Simulation summary

formula & space group & case & functional & remark & total spin magnetic moment of the cell [μ_B] \\
\hline
KMg$_{4}$Sb$_{3}$ & P4/mmm & Mg-site Ag, substitution level 1/16 & DD-r²SCANH & doubtful & 1 \\